rhombohedral BaB2SnO6 (space group R-3), substitutional Nb on the Sn site, 1 in 4 by HSEsol -> calculated widest gap near the Fermi level 3.555 eV, calculated gap between filled and empty levels 2.010 eV, net spin moment of the cell 1 μB, largest spin moment on one atom 0.777 μB